Computed values

r2SCAN-D4/SMD//B3LYP-D4 with 12 explicit outer waters gives the aqueous equilibrium [Ge(OH)6]²⁻ + C3H6O3 ⇌ [Ge(C3H4O3)(OH)4]²⁻ + 2 H2O (ligand, in any protonation state: L-lactate) (remark: not checked against measurements, and ωB97M-V/SMD's mean absolute error on binding constants is 2.5 log units) a log_10 K (25 °C) of 10.2.
r2SCAN+rVV10 predicts that polar orthorhombic HfO$_2$ (space group Pca2_1) with 3.12% of the cations replaced by Al and 3.12% by P (zero stress, single Hf$_{30}$AlPO$_{64}$ SQS, single domain, axis 1 ∥ long axis, axis 3 ∥ P (fluorite reference)) (remark: not checked against measurements; a more distorted form of the stress-free polar phase is lower) has an elastic modulus C11 of 337 GPa, an elastic modulus C22 of 374 GPa, an elastic modulus C33 of 382 GPa, an elastic modulus C23 of 132 GPa, an elastic modulus C13 of 106 GPa and an elastic modulus C12 of 128 GPa.
rev-vdW-DF2 gives the band of the antisymmetric deformation of CH3 bonded to N (the higher in wavenumber of 2 such; 3 modes per cell) at the reacting site after the step Si-H* + Hf(NEtMe)4 → Si-Hf(NEtMe)3* + HNEtMe on Si$_{0.5}$Ge$_{0.5}$(100)-(2×1) with the single dangling bond of every dimer atom passivated by H (lateral cell size 1.2 nm²) (remark: not checked against measurements; one random arrangement of the alloy; the product may have lower forms) an IR intensity per cell from the dynamic dipole normal to the surface of 5.7 km/mol.
HSE06 hybrid DFT predicts that Ga on Pb's site in rock-salt PbSe in Fm-3m (remark: this method missed its lab check) has a max. stable charge state q of 1 e and a q$_{min}$ (lowest stable charge state) of -1 e.
rev-vdW-DF2 predicts that an ordered monolayer of the thiol C18H38S (R-SH → RS* + H*, R = octadecyl, H* on a surface anion) on bare La$_2$O$_3$(0001) in its hexagonal polymorph (areal density 2.99 nm⁻², 2-molecule supercell) (remark: this kind of calculation missed its lab check; such changes were mostly too negative; includes a rearrangement of the surface) has a coating-induced vacuum level shift without band bending of -0.28 eV.
harmonic transition-state theory on r2SCAN+rVV10//rev-vdW-DF2 predicts that the dissociation of adsorbed CH$_3$OH into adsorbed CH$_3$O and H on F-precovered Rh(111) (11.9 F atoms per nm²) (simulation cell of 1.01 nm² in the surface plane) (remark: the same calculation in rev-vdW-DF2 missed its lab check on clean surfaces' barriers; the slab's lower magnetic state isn't used) has a log10(k$_f$/s⁻¹) at 200 °C of -8.1, a log10(k$_f$/s⁻¹) at 300 °C of -4.3, a log10(k$_f$/s⁻¹) at 400 °C of -1.6, a lg(k$_{rev}$/s⁻¹) at 300 °C, site-normalised, unit coverages of 7.8 and a decadic logarithm of the reactive sticking coefficient at 300 °C in the absence of blocking by the layer of -7.7.
HSE06-D3(BJ) on r2SCAN+rVV10 geometries predicts that an isolated P atom on free-standing pristine single-layer 1H-WSe$_2$ (at the transition state for permeation) (remark: bonds of the sheet break open) has a total magnetic moment of 1 μB and a calculated E$_{gap}$(Γ) for a sheet supercell of 81 atoms of 0.63 eV.
HISS gives S on O's site in HfZrO4 in Pc (on the O site with 2 Hf + 1 Zr neighbours at a mean 2.11 Å, net spin 1 μB at charge +1 and 0 μB at charge 0) (remark: one charge is never the lowest (negative U); the host also self-traps holes; such values missed their lab check) an E$_{em}$^vert (h⁺ capture, initial q = 0) of 1.03 eV and a vertical photoionization energy for hole emission from charge state +1 of 3.11 eV.
harmonic transition-state theory on optB88-vdW//rev-vdW-DF2 gives the C54-TiSi$_2$(111) surface step SiHCl$_3$(a) → SiCl$_3$(a) + H(a) (Si-terminated, 3.7 N(CH$_3$)$_2$/nm² preadsorbed) (simulation cell of 1.36 nm² in the surface plane) (remark: the same calculation in rev-vdW-DF2 missed its lab check on clean surfaces' barriers; the barrier may be too high, as the path starts above the reactants' lowest state; the layer rearranges into a higher form than its reference, and a lower one may exist; DFT didn't follow the whole path; may be too fast, as any rise to the separated fragments isn't counted) a log10(k$_f$/s⁻¹) at 200 °C of 1.1, a log10(k$_f$/s⁻¹) at 300 °C of 2.9, a log10(k$_f$/s⁻¹) at 400 °C of 4.2 and a decadic logarithm of the reactive sticking coefficient at 300 °C in the absence of blocking by the layer of -8.7.
DFT (PBEsol) predicts that Br diffusing interstitially in gallium arsenide (GaAs) (path: the lowest for long-range travel, charge +1) (remark: the same calculation in r2SCAN missed its lab check) has a volume of migration, defined as +∂E$_m$/∂p of 5.0 Å3, a lowest slope of migration energy vs. tensile biaxial strain in the (001) plane among hop orientations of -67 meV/%, a dE_m/dε for in-plane biaxial strain, (001) plane (ε > 0 in tension, max. over orientations) of 63 meV/%, a lowest (signed) strain coefficient of the migration energy among orientations, under uniaxial tension along [110] of -36 meV/% and a maximum strain derivative of the migration barrier over orientations, uniaxial stress along [110] (tensile strain positive) of 35 meV/%.
RPBE//rev-vdW-DF2 predicts that the dissociation of adsorbed CH$_3$CH(CH$_3$)OH into adsorbed CH$_3$CH(CH$_2$)OH and H on N(CH$_3$)$_2$-precovered Mo(110) (4.5 N(CH$_3$)$_2$ per nm²) (simulation cell of 1.12 nm² in the surface plane) (remark: the layer rearranges into a higher form than its reference, and a lower one may exist) has an apparent activation barrier, referenced to the gas-phase reactant of 2.52 eV.
r2SCAN+rVV10 gives the band of the bend of SH bonded to Ge (the higher in wavenumber of 2 such; one mode per cell) at the reacting site before the step S-H* + SiMe3(NMe2) → S-SiMe3* + HNMe2 on Ge(100)-(2×1), with one SH and one H on each dimer, and every SH on the same side of the row (1.3 nm² cell) a band position (harmonic approximation) of 735 cm-1 and a harmonic band position after H → D exchange of 534 cm-1.
optB88-vdW//rev-vdW-DF2 predicts that the reaction Ir(hfac)(CO)2(g) + 15/2 N2O(g) → Ir(s) + 5/2 CF2O(g) + 9/2 CO2(g) + 15/2 N2(g) + HF(g) (hfac: hexafluoroacetylacetonate) (remark: this method missed its lab check, putting depositions too far uphill) has an electronic energy of reaction of -19.09 eV, a reaction free energy ΔG(T = 200 °C, p$_i$ = 1 bar for each gas) of -24.60 eV, a reaction free energy ΔG(T = 300 °C, p$_i$ = 1 bar for each gas) of -25.64 eV and a reaction free energy ΔG(T = 400 °C, p$_i$ = 1 bar for each gas) of -26.70 eV.
rev-vdW-DF2 gives a single Cr atom adsorbed on monolayer 1T-ZrS$_2$ (remark: the same calculation in r2SCAN+rVV10 missed its lab check on barriers; a closer site of lower spin may have been missed) a lowest hopping diffusion barrier of 0.733 eV.
r2SCAN meta-GGA gives Co substitution for Si at the (011) TB in MnP-type NiSi (lowest-energy site, one solute atom per 0.66 nm²) a closest Co-Ni separation at the solute atom of 2.40 Å, a closest Co-Si separation at the solute atom of 2.47 Å, a Q$_{Bader}$(Co solute) of 0.24 e, a Hirshfeld magnetic moment of the Co solute of 1.88 μB and a Voronoi volume V$_V$ of solute Co of 13.1 Å3.
r2SCAN meta-GGA predicts that a Ga atom (bonded to 5 O; 3.93 Å from the defect) at an O vacancy (charge +2; the missing O was bonded to 2 Ga and 1 Zn; nearest metals Ga at 1.7 Å, Ga at 2.3 Å, Zn at 2.5 Å, Ga at 3.4 Å and Zn at 3.7 Å) in a-In–Ga–Zn–O with cation ratio In:Ga:Zn = 2:3:1 (remark: such values missed their lab check; a learned potential made the glass; includes a lasting rearrangement of the glass) has a C_Q(⁷¹Ga) of -7.5 MHz and an EFG asymmetry parameter η of 0.61.